{"formula": "A15 Mo3Al (100)", "sg": "Pm-3n", "xc": "DFT (PBEsol)", "work function φ [eV]": 4.4}
{"formula": "alpha-NaFeO2-type SrHfN2", "xc": "r2SCAN meta-GGA", "computed VBM–CBM gap [eV]": 0.6}
{"formula": "Sr10Sb2Te7", "sg": "Cmcm", "xc": "r2SCAN+rVV10", "shear modulus μ [GPa]": 16, "Young's modulus (Y) [GPa]": 41}
{"formula": "Bi2Te3", "sg": "C2/m", "xc": "HSE06 hybrid DFT", "computed direct band gap [eV]": 0.68, "bandgap calculated with spin–orbit coupling (SOC) [eV]": 0.16, "experiment": "Bi2Te3 (R-3m): smallest direct gap 0.18 eV; Bi2Te3 (tetradymite-type, R-3m): band gap 0.13 eV (300 K)"}
{"formula": "LuGa3 (10-11)", "sg": "P63/mmc", "xc": "r2SCAN meta-GGA", "work function φ [eV]": 4.2}
{"formula": "GaAlS3", "sg": "Cc", "xc": "r2SCAN+rVV10", "average volume per atom [Å³/atom]": 21}
{"formula": "Sn5O6", "sg": "C2/c", "xc": "r2SCAN meta-GGA", "shear modulus μ [GPa]": 23, "Young's modulus (Y) [GPa]": 55}
{"formula": "FeTi2VO6", "sg": "P1", "xc": "r2SCAN+U", "bulk modulus B [GPa]": 187}